* wurtzite AlN (space group P63mc), Be on Al's site, charge 0, spin 1/2, about C3v symmetry: r2SCAN on HSE06 geometries net spin on all the Al atoms 0.00 electrons, net spin on all the Be atoms 0.00 electrons, net spin on all the N atoms 0.99 electrons